ordered LiIn0.5Ga0.5Se2 (space group I-4) (at a pressure of 6 GPa) was studied in GGA-PBEsol, where its static permittivity equals 8.8. Within RPA@r2SCAN, Pt2Si (space group Fm-3m) is found to have an energy of formation of -0.64 eV per atom. In the lab, Pt2Si (I4/mmm) shows a formation enthalpy of -213.4 kJ/mol, or -0.73719 eV/atom. MoRu3 (space group P63/mmc) (on the lattice of MoCo3) was studied in MACE-MPA-0 (machine-learned potential) (remark: without LO-TO splitting), where its top optical phonon equals 367 cm⁻¹. CdHg5S2Se4 (space group P1) was studied in MACE-MPA-0 (machine-learned potential), where its bulk modulus equals 42 GPa.